First-principles data

According to PBEsol, Ag substituting for Mg in SrCa2MgAu4 in R-3m (1 in 4) has a density of electronic states g(E) within roughly 0.4 eV on either side of the Fermi level of 0.507 states/eV per atom.
At the PBEsol level, MnFe3Ni6 in No. 11 shows a density of electronic states g(E) within roughly 0.4 eV on either side of the Fermi level of 0.925 states/eV per atom, a spin polarization near EF of -21.17 % and a highest spin magnetic moment among all atomic sites of 3.120 Bohr magnetons.
According to HISS, a (110)-oriented surface of BaSr4Zn in No. 123 (8.5-Å-thick slab) has a theoretical energy band gap of 0.00 eV.
At the HISS level, the (11-20) surface of Sc2AsSe in R-3m (7.6 Å film) (remark: doubtful: it includes the strain energy of another functional's geometry) shows a surface energy σ of 1.26 J m⁻².